| Compound | Space group | System | Functional | Remark | Result |
|---|---|---|---|---|---|
| BiPtSe | P2_13 | neutral point defect V_Bi, Bi-rich | r²SCAN | - | formation energy before relaxation 2.50 eV; variation of the total magnetic moment 0.0 μB |
| Ru3Al2B2 | Cmmm | neutral point defect V_Ru, Ru-rich chemical potentials, position 4i, (x, y, z) = (0, 0.17, 0) | r²SCAN | - | formation energy before relaxation 1.55 eV; variation of the total magnetic moment 0.0 μB |
| RbYbSb | P4/nmm | neutral point defect V_Yb, Yb-rich | r2SCAN+rVV10 | may be in an excited spin state | formation energy before relaxation 1.90 eV |
| Zn4P6ON12 | I-43m | neutral point defect V_O, O-rich | r²SCAN | - | formation energy before relaxation 4.86 eV; variation of the total magnetic moment 0.0 μB |
| Zr5Ti7O24 | Pc | neutral point defect V_Ti, 2a site (0.47, 0.08, 0.49), Ti-rich conditions | r²SCAN | - | formation energy before relaxation 17.12 eV; variation of the total magnetic moment 2 μB |
| ordered MgSn0.5Si0.5N2 | I-42m | neutral point defect V_N, N-rich | r²SCAN | - | formation energy before relaxation 3.67 eV; variation of the total magnetic moment 1 μB |
| BaZnGe | P6_3/mmc | neutral point defect V_Ba, Ba-rich | r²SCAN | - | formation energy before relaxation 3.57 eV |
| CoSc7Br12 | R-3 | neutral point defect V_Sc, Wyckoff position 3b (0, 0, 0.5), in the Sc-rich limit | r2SCAN+rVV10 | - | formation energy before relaxation 2.75 eV; variation of the total magnetic moment 3 μB |